First-principles data

1. CoSbTe [P2/m]: r2SCAN meta-GGA density 8.14 g/cm³, energy above competing phases 42 meV/atom, cohesive energy 3.32 eV/atom, states at Fermi level 0.22 per eV per atom [lab value: CoSbTe (marcasite type, Pnnm): density = 8.11 g/cm³ (298 K, X-ray density)]
2. tetragonal CuTe [#129]: r2SCAN+D4 density 6.97 g/cm³, states at Fermi level 0.51 per eV per atom [lab value: CuTe (vulcanite, Pmmn): density = 7.1 g/cm³ (calculated from X-ray cell)]